Simulation summary

compound; symmetry; method; result
IrNiNbMg; F-43m; r²SCAN; "4d orbital population per Nb atom (occupied states) 4.4; centre of gravity of the occupied Nb 4d states with respect to the Fermi energy -3.19 eV; 3d orbital population per Ni atom (occupied states) 8.8; centre of gravity of the occupied Ni 3d states with respect to the Fermi energy -2.60 eV; 5d orbital population per Ir atom (occupied states) 8.1; centre of gravity of the occupied Ir 5d states with respect to the Fermi energy -3.53 eV"
Cu2Ca2Si; C2/c; r²SCAN; "3d orbital population per Cu atom (occupied states) 9.8; centre of gravity of the occupied Cu 3d states with respect to the Fermi energy -3.43 eV; 3p orbital population per Si atom (occupied states) 4.1; centre of gravity of the occupied Si 3p states with respect to the Fermi energy -2.73 eV"
BaRhAl4Si2; P4/mmm; r²SCAN; "closest Si–Si contact distance 2.47 angstrom; closest Rh–Al contact distance 2.54 angstrom; closest Ba–Si contact distance 3.27 angstrom"
NbV2S; Cmcm; r²SCAN; "imaginary part of the interband dielectric function at 0.5 eV 96; imaginary part of the interband dielectric function at 0.75 eV 59; imaginary part of the interband dielectric function at 1 eV 55; imaginary part of the interband dielectric function at 1.25 eV 40; imaginary part of the interband dielectric function at 1.5 eV 31; imaginary part of the interband dielectric function at 2 eV 26"